As measured, PbSe (Fm-3m) has a band gap of 0.27 eV (cubic, 300 K). Within GW (G₀W₀@LDA), rock-salt PbSe [Fm-3m] is found to have a computed energy band gap of 0.52 eV.

Within DFT (PBE), HfNbSiGe [Pmm2] is found to have a computed energy band gap of 0.00 eV.

Within DFT (PBEsol), TaWSe2Te2 [P3m1] (under biaxial strain of +1.5% in the (0001) plane, other dimensions fixed) is found to have a computed energy band gap of 0.00 eV.

Within hybrid DFT (HSE06), BaCaZr2O6 [P4/mmm] is found to have a computed energy band gap of 4.73 eV.